Simulation summary

rhombohedral VSiO3 (#148)
functional: r2SCAN+U
largest atomic magnetic moment: 2.13 Bohr magnetons
μ_0M_s: 0.00 T
FM stabilisation energy against the most favourable competing order: -339.7 meV per magnetic atom

Ba4CoOS4 (P4/nmm)
functional: r2SCAN meta-GGA
largest atomic magnetic moment: 2.18 Bohr magnetons
μ_0M_s: 0.00 T
FM stabilisation energy against the most favourable competing order: -143 meV per magnetic atom

hexagonal YRu3Si2 (#191)
functional: r2SCAN meta-GGA
remark: the magnetic order is undecided
largest atomic magnetic moment: 0.34 Bohr magnetons
μ_0M_s: 0.12 T
unsigned degree of spin polarisation at EF: 22 %
FM stabilisation energy against the most favourable competing order: 3 meV per magnetic atom

AgAlCl5 (C2/m)
functional: r2SCAN+rVV10
largest atomic magnetic moment: 0.37 Bohr magnetons
μ_0M_s: 0.00 T
FM stabilisation energy against the most favourable competing order: -17 meV per magnetic atom

rhombohedral ZnIrF6 (#148)
functional: r2SCAN meta-GGA
largest atomic magnetic moment: 0.52 Bohr magnetons
μ_0M_s: 0.12 T
FM stabilisation energy against the most favourable competing order: 0.0 meV per magnetic atom

rhombohedral Ca2Ni3F12 (#146)
functional: r2SCAN+U
largest atomic magnetic moment: 1.73 Bohr magnetons
μ_0M_s: 0.00 T
FM stabilisation energy against the most favourable competing order: -18 meV per magnetic atom

tetragonal BaMn2Sn2 (#139)
functional: r2SCAN+rVV10
largest atomic magnetic moment: 4.12 Bohr magnetons
μ_0M_s: 0.00 T
unsigned degree of spin polarisation at EF: 0.0 %
FM stabilisation energy against the most favourable competing order: -100 meV per magnetic atom

trigonal Cs2UTiSe6 (#164)
functional: r2SCAN meta-GGA
remark: the magnetic order is undecided
largest atomic magnetic moment: 0.18 Bohr magnetons
μ_0M_s: 0.00 T
unsigned degree of spin polarisation at EF: 65 %
FM stabilisation energy against the most favourable competing order: 1 meV per magnetic atom

orthorhombic LiMnPd3O5 (#22)
functional: r2SCAN+U
remark: the magnetic order is undecided
largest atomic magnetic moment: 3.38 Bohr magnetons
μ_0M_s: 0.00 T
unsigned degree of spin polarisation at EF: 0.0 %
FM stabilisation energy against the most favourable competing order: -2 meV per magnetic atom

TiCl3 (C2/c)
functional: r2SCAN+U+rVV10
remark: the magnetic order is undecided
largest atomic magnetic moment: 0.82 Bohr magnetons
μ_0M_s: 0.00 T
FM stabilisation energy against the most favourable competing order: -4 meV per magnetic atom

Ce3MnBi5 (P63/mcm)
functional: DFT (PBE)
largest atomic magnetic moment: 3.85 Bohr magnetons
μ_0M_s: 0.28 T
unsigned degree of spin polarisation at EF: 83 %
FM stabilisation energy against the most favourable competing order: 13 meV per magnetic atom

monoclinic Fe2UO6 (#12)
functional: r2SCAN meta-GGA
largest atomic magnetic moment: 3.72 Bohr magnetons
μ_0M_s: 0.00 T
FM stabilisation energy against the most favourable competing order: -208 meV per magnetic atom

cubic MnFe2S4 (#227)
functional: r2SCAN meta-GGA
largest atomic magnetic moment: 3.74 Bohr magnetons
μ_0M_s: 0.45 T
unsigned degree of spin polarisation at EF: 40 %
FM stabilisation energy against the most favourable competing order: -222 meV per magnetic atom

orthorhombic CaMn2PdO6 (#65)
functional: r2SCAN+U
largest atomic magnetic moment: 2.73 Bohr magnetons
μ_0M_s: 0.00 T
FM stabilisation energy against the most favourable competing order: -1 meV per magnetic atom

tetragonal CeAl8 (#139)
functional: r2SCAN meta-GGA
largest atomic magnetic moment: 0.86 Bohr magnetons
μ_0M_s: 0.00 T
unsigned degree of spin polarisation at EF: 0.0 %
FM stabilisation energy against the most favourable competing order: -6 meV per magnetic atom

rhombohedral CuFeSe2 (#160)
functional: r2SCAN meta-GGA
largest atomic magnetic moment: 3.41 Bohr magnetons
μ_0M_s: 0.00 T
FM stabilisation energy against the most favourable competing order: -196 meV per magnetic atom

tetragonal AgRuF6 (#132)
functional: DFT (PBE)
largest atomic magnetic moment: 1.54 Bohr magnetons
μ_0M_s: 0.00 T
FM stabilisation energy against the most favourable competing order: -3 meV per magnetic atom

hexagonal Rb3CrO3 (#193)
functional: r2SCAN meta-GGA
largest atomic magnetic moment: 1.93 Bohr magnetons
μ_0M_s: 0.00 T
unsigned degree of spin polarisation at EF: 0.0 %

trigonal KNiAu3(CN)6 (#149)
functional: r2SCAN meta-GGA
remark: the magnetic order is undecided
largest atomic magnetic moment: 1.68 Bohr magnetons
μ_0M_s: 0.08 T
FM stabilisation energy against the most favourable competing order: 0.0 meV per magnetic atom

tetragonal ScTiIn2 (#123)
functional: r2SCAN meta-GGA
largest atomic magnetic moment: 1.06 Bohr magnetons
μ_0M_s: 0.07 T
unsigned degree of spin polarisation at EF: 17 %
FM stabilisation energy against the most favourable competing order: -9 meV per magnetic atom

hexagonal Y2Fe5Ni3B2 (#183)
functional: r2SCAN meta-GGA
largest atomic magnetic moment: 2.93 Bohr magnetons
μ_0M_s: 0.00 T
unsigned degree of spin polarisation at EF: 0.0 %
FM stabilisation energy against the most favourable competing order: -12 meV per magnetic atom

tetragonal Pr4MnFe3Si4 (#115)
functional: r2SCAN meta-GGA
remark: 4f moments left out
largest atomic magnetic moment: 3.40 Bohr magnetons
μ_0M_s: 0.00 T
unsigned degree of spin polarisation at EF: 0.0 %

tetragonal Eu2IBrF2 (#99)
functional: BEEF-vdW
remark: the magnetic order is undecided
largest atomic magnetic moment: 6.79 Bohr magnetons
μ_0M_s: 0.00 T
FM stabilisation energy against the most favourable competing order: 0.0 meV per magnetic atom

tetragonal SrTcSbF (#129)
functional: r2SCAN meta-GGA
remark: the magnetic order is undecided
largest atomic magnetic moment: 1.08 Bohr magnetons
μ_0M_s: 0.14 T
unsigned degree of spin polarisation at EF: 1 %
FM stabilisation energy against the most favourable competing order: 0.0 meV per magnetic atom